formula	symmetry	system	functional	remark	result
clinopyroxene MgGeO3	C2/c	(001) surface, 5.1 Å film	LDA	doubtful: the cells may differ in a second way, such as a distortion that only some of them made, so their differences needn't come from the stated change	E_vac − E_CBM 4.0 eV
LiBC	P63/mmc	(11-20) surface, 6.9 Å film	r²SCAN	-	E_vac − E_CBM 3.3 eV
GaAlB2N4	Cm	(010) surface, 5.7 Å film	HSE06@PBE	-	theoretical minimum direct band gap 3.738 eV
TiSi3O8	Immm, no. 71	nitrogen-on-oxygen substitution (site 2 of 3), 1 in 24	r2SCAN+rVV10	-	net μ_spin per cell 1 Bohr magnetons; maximum local spin moment 0.578 Bohr magnetons
TaNbN2	P-6m2	neutral Ta vacancy, 36-atom cell	GGA-PBEsol	-	avg. 1NN radial relaxation around the defect (+ outward, − inward) 0.089 Å; max. displacement of host atoms 0.110 Å
NiFe(010) surface	Cmmm, no. 65	21.5 Å film	GGA-PBE	-	specific surface energy 2.2 J/m^2
Sc4AlInN6	Cmmm, no. 65	neutral vacancy on the nitrogen sublattice (site 1 of 4), 24-atom cell	HSE	-	theoretical maximum bandgap in the neighbourhood of the Fermi energy 0.381 eV; theoretical E_gap (HOMO-LUMO) 0.000 eV
ordered InP0.4As0.6	R3m, no. 160	-	MACE-MPA-0+D3(BJ) (machine-learned potential)	-	elastic modulus C44 19.77 GPa
GeBiTe2(110) surface	P2/m, no. 10	12.3 Å film	GGA-PBEsol	-	mean nearest-neighbour (NN) spacing 2.867 Å; slab thickness d between the centres of the outermost atoms 9.636 Å; minimum atomic pair distance r_min 2.734 Å
Mg2GeSiN4	Pc, no. 7	oxygen-on-nitrogen substitution (site 3 of 4), 1 in 16	GGA-PBE	-	a 5.161 Å; unit-cell edge length b 5.444 Å; lattice parameter c 8.286 Å; ⟨dNN⟩ (dopant site, 4-fold coordination) 2.027 Å; volumetric strain based on volume per atom 1.295 %
CaFCl	-	neutral vacancy on the calcium sublattice (next to 6 Cl) in a sheet, 36-atom cell, from the pure elements	GGA-PBE	doubtful	defect formation energy 8.8 eV
HfS2	-	neutral vacancy on the sulfur sublattice in a sheet, 36-atom cell, S-rich	GGA-PBEsol	doubtful	defect formation energy 3.4 eV
ordered ZnSe0.5S0.5	P-4m2, no. 115	neutral lithium interstitial, under +2% of biaxial strain in the (001) plane, 32-atom cell	GGA-PBEsol	-	max. displacement of host atoms 0.178 Å
KLaHf2O6	Fm-3m, no. 225	-	GGA-PBE	-	volume per atom 14 Å^3/atom
CuBiOTe	P4/nmm, no. 129	nitrogen-on-oxygen substitution, 25% N	PW91	-	electronic density of states near the Fermi level (within about 0.4 eV) 0.226 states/eV per atom
MgCdPCl	I2_12_12_1, no. 24	germanium-on-phosphorus substitution, 1 in 8	GGA-PBE	doubtful	theoretical maximum bandgap in the neighbourhood of the Fermi energy 0.434 eV